{"formula": "monoclinic HfO2", "case": "point defect Lu_{Hf}, net spin 1 μB at charge 0 and 0 μB at charge -1", "xc": "DD-r2SCAN", "remark": "the same atoms are lower as another defect; such values missed their lab check", "effective vibrational energy ħΩ of the charge 0 state along the 0/-1 configuration coordinate [meV]": 27, "ΔE_rel at q = -1, initial geometry q = 0 [eV]": 1.33, "Huang–Rhys factor S for relaxation in charge state -1 from the geometry of charge state 0": 39, "effective vibrational energy ħΩ of the charge -1 state along the 0/-1 configuration coordinate [meV]": 29, "FWHM at 0 K of the luminescence from electron capture by a centre of charge 0 [eV]": 0.54}